{"formula": "AuGaS2", "sg": "I-42d", "case": "lattice fixed to that of AgGaS2", "xc": "SCAN", "remark": "doubtful: the gap is so narrow that the bands may be crossed or inverted", "calculated bandgap [eV]": 0.1}
{"formula": "CdGeI4", "sg": "C2/m", "case": "at 4 GPa", "xc": "hybrid DFT (HSE06)", "calculated bandgap [eV]": 2.4}